Calculated properties

gaseous MoF5(NHtBu), name: (tert-butylamido)pentafluoromolybdenum by ωB97X-D3(BJ) => largest angle subtended at Mo by F and N 164 °